DFT results

bixbyite O3Sc2, N–Zr complex (NO–ZrSc), charge -2, on the Sc site with 6 O at 2.08 to 2.16 Å, atom: Zr with 5 O at 2.08 to 2.38 Å and 1 N at 2.10 Å, part of the defect / r²SCAN / ground-state partial charge on zirconium from Bader analysis: 1.95 e
F-covered Si(100)-p(2×1) with all dimers doubly occupied (one F per dimer Si), Zr atom (in C8H24N4Zr; bonded to 4 N, and to 2 F of the surface) of reacted Zr(NMe2)4 (split into C4H12F2N2Zr (with F2 from the slab, with no bond to the surface) and 2 × C2H6N (on Si)), coverage 0.85 per nm² / r²SCAN on r²SCAN+rVV10 geometries (remark: other products may be lower) / Bader effective charge of zirconium in the ground state: 2.51 e / net Bader charge of the core-ionized zirconium atom, core-hole charge included: 2.48 e / screening electrons gained by the adsorbate with the core hole (Bader count, which overstates charge transfer): 0.34
HfZrO4 (space group Pc), La on Zr's site next to Y on Hf's site, polar orthorhombic phase, Hf and Zr in alternate (001) planes, charge 0, atom: Zr with 8 O at 2.00 to 2.51 Å, 3.5 Å from the defect / r²SCAN / ground-state partial charge on zirconium from Bader analysis: 2.65 e / change in Zr Bader charge relative to the perfect crystal: -0.02 e
CNb (space group #225), Zr diffusion by exchange with a vacancy, on Nb's site, paired with a vacancy of Nb / r²SCAN / Bader charge on Zr at the saddle point: 1.93 e / μ(Zr) at the transition state: 0 μ_B / defect relaxation volume in the saddle-point configuration: 5.9 Å³ / minimum Zr-C distance at the transition state: 2.02 angstrom
m-ZrO2(010) with TiN(001) top and bottom electrodes and 5.5 additional O atoms per nm², Zr atom (bonded to 6 O at 2.07 to 2.33 Å and 1 N at 2.35 Å; bonded to the added N; 3.0 Å into the monoclinic ZrO2(010) from the electrode's outer plane) at N on O's site (0.7 Å outside the electrode's outer plane) in a stack / r²SCAN (remark: one small model of the interface; includes a wider rearrangement of the stack; atoms move off their sites) / Bader atomic charge QB(Zr) in the electronic ground state: 2.64 e / increase in electron population on the core-hole atom from states within about 1 eV of the Fermi energy: 0.55
monoclinic ZrO2 (space group P21/c), Ga on Zr's site next to Ge on Zr's site, charge -3 / r²SCAN / QTAIM charge of a single Zr atom 4.0 Å away from the defect centre: 2.65 e / QTAIM charge of a single O atom 4.4 Å away from the defect centre: -1.32 e
NTa2 (space group #162), Zr replacing Ta (ZrTa) / r²SCAN / Zr Bader charge: 1.46 e / atomic magnetic moment of zirconium: 0 μ_B / defect relaxation volume: 3.2 Å³ / minimum Zr-N distance: 2.20 angstrom
surface-fluorinated (-111)-oriented monoclinic HfO2 (fluorine areal density 18.3 nm⁻²), Zr atom (bonded to 3 N and 5 C, and to F of the surface) of intact adsorbed ZrCp(NMe2)3, coverage 0.76 per nm² / r²SCAN on r²SCAN+rVV10 geometries (remark: the surface is metastable, as it has a lower form; partly dissociated, with a bond stretched by over 18%; a bond of the surface opens) / Bader effective charge of zirconium in the ground state: 2.26 e / net Bader charge of the core-ionized zirconium atom, core-hole charge included: 2.14 e / screening electrons gained by the adsorbate with the core hole (Bader count, which overstates charge transfer): 0.11
AlSc (space group #221), Zr diffusion by exchange with a vacancy, on Sc's site, paired with a vacancy of Sc / r²SCAN / Bader charge on Zr at the saddle point: 0.80 e / μ(Zr) at the transition state: 0 μ_B / defect relaxation volume in the saddle-point configuration: -1.2 Å³ / minimum Zr-Al distance at the transition state: 2.72 angstrom
interstitial Zr in amorphous Cu50Zr50, relaxed from the largest voids, mean over sites / r²SCAN (remark: a learned potential made the glass) / electrons lost by Zr at the lowest-barrier hop's transition state (Bader analysis): 0.51 e / atoms-in-molecules (AIM) volume of Zr at the saddle of the easiest diffusion jump: 19.5 Å³ / local moment on the Zr atom at the top of the lowest migration barrier: 0 μ_B / distance between Zr and the closest neighboring atom at the saddle point of the lowest-barrier jump: 2.61 angstrom
β-Si3N4 (0001) facet functionalized with NH2 at 6.0/nm² and NH at 6.0/nm², Zr atom (in a molecule with no bond to the surface; bonded to 4 N) of intact adsorbed Zr(NMe2)4, coverage 0.67 per nm² / r²SCAN on r²SCAN+rVV10 geometries / Bader effective charge of zirconium in the ground state: 2.33 e / net Bader charge of the core-ionized zirconium atom, core-hole charge included: 2.23 e / screening electrons gained by the adsorbate with the core hole (Bader count, which overstates charge transfer): 0.07